First-principles data

We ran HSE06+BSE on RbMgBiCl₆ (P312, No. 149) (at 3 gigapascals) and found that its E_B of the lowest-lying direct exciton is 0.941 eV, its energy of the lowest optically active exciton is 4.045 eV, its strong-absorption onset (α = 10 μm⁻¹) is 3.902 eV, its 589 nm reflectivity is 11.89 % and its real part of the complex refractive index at 589 nm is 2.052.